Simulation summary

Calculations on the (010) surface of diaspore (HAlO2) (Pnma) (4.3 Å film) with MACE-MPA-0 (machine-learned potential) yield a surface energy of 1.40 J/m2. Experiment gives HAlO2 (boehmite, Cmcm) a mean surface energy of 0.5 J/m² (surface enthalpy).

With r²SCAN, we obtain for the (11-20) surface of Hf4N3 (R3m) (6.4 Å film) a density of states within about 0.2 eV of the Fermi level of 0.561 states/eV per atom.

With GGA-PBEsol, we obtain for ScInN2 (P4/mmm) an energy of formation of -0.91 eV/atom.

With LDA, we obtain for Cu2MnSnS4 (Fmm2) a volume of 19.1 Å³/atom.